DFT results

CpH adsorbed on bare Rh(111), coverage 1.01 per nm², intact
functional: vdW-DF2
shortest bond from adsorbate C to surface Rh: 2.19 Å